{"formula": "L12 Cu3Au", "sg": "Pm-3m", "case": "(111) surface", "xc": "r2SCAN", "surface formation energy [J m-2]": 1.33}
{"formula": "Pt5AgSi", "sg": "P4/mmm", "case": "(001) surface", "xc": "r2SCAN", "surface formation energy [J m-2]": 1.59}